Calculated properties

[DFT-HSE06] RaB2O4 in Pbcn, #60: calculated Eg = 6.07 eV
[band alignment in G0W0 (on r2SCAN's bands)] Na2(BH4)Br in I41/a, #88, (1 0 0) facet: G0W0 ionization potential of the most stable surface = 8.84 eV, EA (G0W0, most stable surface) = 0.10 eV
[DFT-r2SCAN] lithium nitride hydride in I41/a, #88, (1 1 2) facet: surface energy σ = 0.59 J m⁻²
[DFT-r2SCAN] Ba2ThTaO6 in I4/m, #87, (1 1 4) facet: surface energy σ = 0.87 J m⁻²